Simulation summary

Task: estimate the GFN1-xTB (tight binding) result for boron nitride (space group P6_3/mmc) (starting from the NiAs-type structure).
Answer: ΔE relative to P63/mmc 1863 meV per atom